compound, space group, experimental value, method, magnetization M [μ_B/atom]
Na₃CeY₂Se₆, C2/m, -, r2SCAN+rVV10, 0.1
triiron aluminide, I4/mmm, Fe3Al (Fm-3m): saturation moment per atom 1.3 μB, r²SCAN, 1.9
CuCrO₃, P-1, -, r2SCAN+U, 0.2
Ba6NiAg2, P21/c, -, r²SCAN, 0.1
Na₂ScCrS₄, P2/m, -, r²SCAN, 0.0
Ti₃ZnAl₂, Cmmm, -, r²SCAN, 0.0
FePCl₈, Pbcm, -, r2SCAN+U+rVV10, 0.0
Na₅AmNbP₄, Cc, -, r²SCAN, 0.6
Cu2V2O7, P-1, -, r²SCAN, 0.0
Sr₂YCu₄O₈, Cmmm, -, r²SCAN, 0.0
Ca6P3O, Cmc21, -, r2SCAN+rVV10, 0.1
SrFeF5, Immm, -, r2SCAN+U, 0.0
Rb₃Tl₃AgCl₈, C2/m, -, r2SCAN+rVV10, 0.0
RbMn₂PuCl₈, R32, -, r2SCAN+U+rVV10, 1.2
Sc₃Co₅B₂, P4/mbm, -, r²SCAN, 0.0
CuV₂F₁₂, P-1, -, r2SCAN+rVV10, 0.1
Sr2PdPuO6, R-3, -, r2SCAN+U, 0.4
Cs₂Cu₃SnF₁₂, P2₁/c, -, r²SCAN, 0.0
Cs₂Pa₂NpSe₆, C2/m, -, r2SCAN+rVV10, 0.0
CaLaY, I4mm, -, r²SCAN, 0.0
CaNbO3, R3c, -, r²SCAN, 0.0
Sc6MgHf, P4/mmm, -, r²SCAN, 0.2
FrCl₈, C2/m, -, r2SCAN+rVV10, 0.0
TlPaNpO₆, Imma, -, r²SCAN, 0.0